| Formula | Space group | Theory | Calculated Eg^dir [eV] |
|---|---|---|---|
| CsHg2Br4 | #2 | DFT-HSE06 | 3.17 |